DFT results

At the HSE level, AuCuIn2O4 in P-6m2 shows a calculated E_g (direct) of 2.563 eV.

At the HSE level, Hf2ZnN in R-3m (-1.2% biaxial strain in the (0001) plane) (remark: doubtful) shows a mean carrier speed at the Fermi energy of 5.881 10⁵ m/s.